DFT results

Calculations on TaNbO<sub>5</sub> in Pmn2<sub>1</sub> ((001) biaxial strain, ε<sub>∥</sub> = +3%, ε<sub>⊥</sub> = 0) with LDA yield a conduction-band effective mass of 0.61 m0.
With PBE, we obtain for Mg3SSeTe in P3m1 a conduction-band effective mass of 0.21 m0.
Calculations on KLaZr<sub>2</sub>O<sub>6</sub> in I-42m ((100) biaxial strain, ε<sub>∥</sub> = +4.5%, ε<sub>⊥</sub> = 0) with PBEsol (remark: doubtful) yield a conduction-band effective mass of 1.81 m0.
With PBE, we obtain for Sc<sub>2</sub>InAl<sub>2</sub>N<sub>5</sub> in Immm a conduction-band effective mass of 0.67 m0.